{"compound": "Al2NP", "space_group": "R3m", "system": "C_P center, 1-in-7 replacement", "method": "PBE", "energy of substitution [eV]": 0.57}
{"compound": "pyrite-type HAlO2", "system": "N_O center, 1-in-16 replacement", "method": "r2SCAN", "energy of substitution [eV]": 5.33}
{"compound": "RuCo2NiSi8", "space_group": "P4/mmm", "system": "Cu substituting for Co, 1 in 4", "method": "LDA", "remark": "doubtful: it includes the strain energy of another functional's geometry", "energy of substitution [eV]": 1.66}
{"compound": "4H-carborundum", "system": "Sb_Si center (site 2 of 2), 1-in-16 replacement", "method": "PBE", "remark": "doubtful", "energy of substitution [eV]": 4.65}
{"compound": "PtNiSi2", "space_group": "Pmc21", "system": "Pd_Ni center, 1-in-8 replacement", "method": "r2SCAN", "remark": "doubtful: it includes the strain energy of another functional's geometry", "energy of substitution [eV]": 0.09}
{"compound": "4H-germanium", "system": "Al_Ge center (site 2 of 2), 1-in-32 replacement", "method": "optB86b-vdW", "remark": "doubtful: it includes the strain energy of another functional's geometry", "energy of substitution [eV]": 0.15}
{"compound": "GeSiO4", "space_group": "Cmmm", "system": "Al_Si center, 1-in-4 replacement", "method": "PBE", "energy of substitution [eV]": 0.66}
{"compound": "Cd3SeTe2", "space_group": "P3m1", "system": "As substituting for Se (site 2 of 2), 1 in 6", "method": "r2SCAN", "energy of substitution [eV]": 2.03}